Compound  Space group  System  Method  Result
NiIr4  I4/m  193Ir Mössbauer spectrum  r²SCAN  Ir isomer shift δ (vs. Ir metal) 0.30 mm/s
La4RuIr2  C2/m  193Ir Mössbauer spectrum  r²SCAN  Ir isomer shift δ (vs. Ir metal) 2.10 mm/s
V3NiIr2Ga2Al  Amm2  193Ir Mössbauer spectrum  r²SCAN  Ir isomer shift δ (vs. Ir metal) 1.09 mm/s
Y2NiIr2  C2/c  193Ir Mössbauer spectrum  r²SCAN  Ir isomer shift δ (vs. Ir metal) 1.87 mm/s
IrBiP  P21/c  193Ir Mössbauer spectrum  r²SCAN  Ir isomer shift δ (vs. Ir metal) -0.17 mm/s
Ir2Zn3Ga  C2/c  193Ir Mössbauer spectrum  r²SCAN  Ir isomer shift δ (vs. Ir metal) -0.08 mm/s
TiNiIrZn  F-43m  193Ir Mössbauer spectrum  r²SCAN  Ir isomer shift δ (vs. Ir metal) 1.18 mm/s; electric quadrupole splitting at the iridium nucleus 0.00 mm/s
Ba6IrPdAg2  R3  193Ir Mössbauer spectrum  r²SCAN  Ir isomer shift δ (vs. Ir metal) 3.14 mm/s
Ir4Zn3Ga  I4/mmm  193Ir Mössbauer spectrum  r²SCAN  Ir isomer shift δ (vs. Ir metal) -1.21 mm/s
Y2IrSn6  Cmmm  193Ir Mössbauer spectrum  r²SCAN  Ir isomer shift δ (vs. Ir metal) -0.32 mm/s
MoNiIr  Imm2  193Ir Mössbauer spectrum  r²SCAN  Ir isomer shift δ (vs. Ir metal) 1.12 mm/s
BaIrZn2Sn  P4/mmm  193Ir Mössbauer spectrum  r²SCAN  Ir isomer shift δ (vs. Ir metal) -0.05 mm/s
MgHfIrPt  F-43m  193Ir Mössbauer spectrum  r²SCAN  Ir isomer shift δ (vs. Ir metal) 1.14 mm/s; electric quadrupole splitting at the iridium nucleus 0.00 mm/s
La2NiIrGa  P4/nmm  193Ir Mössbauer spectrum  r²SCAN  Ir isomer shift δ (vs. Ir metal) 3.52 mm/s
CrNi8Ir2  C2/m  193Ir Mössbauer spectrum  r²SCAN  Ir isomer shift δ (vs. Ir metal) 0.86 mm/s
Rh5IrPd2  I4/mmm  193Ir Mössbauer spectrum  r²SCAN  Ir isomer shift δ (vs. Ir metal) 0.81 mm/s
Hf3IrCu2Al3  P-62m  193Ir Mössbauer spectrum  r²SCAN  Ir isomer shift δ (vs. Ir metal) 1.38 mm/s
Mg2Rh9Ir  P4/mmm  193Ir Mössbauer spectrum  r²SCAN  Ir isomer shift δ (vs. Ir metal) 0.69 mm/s
SrIrCu3  Cmcm  193Ir Mössbauer spectrum  r²SCAN  Ir isomer shift δ (vs. Ir metal) 1.33 mm/s
YIrGa5  P4/mmm  193Ir Mössbauer spectrum  r²SCAN  Ir isomer shift δ (vs. Ir metal) -0.03 mm/s
W3Ni2Ir2  Cmmm  193Ir Mössbauer spectrum  r²SCAN  Ir isomer shift δ (vs. Ir metal) 0.87 mm/s
Ca3IrSi3  Cmcm  193Ir Mössbauer spectrum  r²SCAN  Ir isomer shift δ (vs. Ir metal) 0.37 mm/s
La6IrPt5  C2/m  193Ir Mössbauer spectrum  r²SCAN  Ir isomer shift δ (vs. Ir metal) 3.50 mm/s
KAg2IrBr8  P-1  193Ir Mössbauer spectrum  r2SCAN+rVV10  Ir isomer shift δ (vs. Ir metal) -1.59 mm/s
IrPtGe  F-43m  193Ir Mössbauer spectrum  r²SCAN  Ir isomer shift δ (vs. Ir metal) -1.19 mm/s; electric quadrupole splitting at the iridium nucleus 0.00 mm/s
IrCuZn2  Cmmm  193Ir Mössbauer spectrum  r²SCAN  Ir isomer shift δ (vs. Ir metal) -0.78 mm/s
Ac4IrBr5  Immm  193Ir Mössbauer spectrum  r2SCAN+rVV10  Ir isomer shift δ (vs. Ir metal) 3.13 mm/s
Y2NiIr  Amm2  193Ir Mössbauer spectrum  r²SCAN  Ir isomer shift δ (vs. Ir metal) 2.34 mm/s
Sr5IrAg  C2/c  193Ir Mössbauer spectrum  r²SCAN  Ir isomer shift δ (vs. Ir metal) 2.97 mm/s
BaIrGa  P63/mmc  193Ir Mössbauer spectrum  r²SCAN  Ir isomer shift δ (vs. Ir metal) 1.18 mm/s
Y2Ir3Al  R-3m  193Ir Mössbauer spectrum  r²SCAN  Ir isomer shift δ (vs. Ir metal) 0.70 mm/s
Y5IrGe2  Pnma  193Ir Mössbauer spectrum  r²SCAN  Ir isomer shift δ (vs. Ir metal) 2.99 mm/s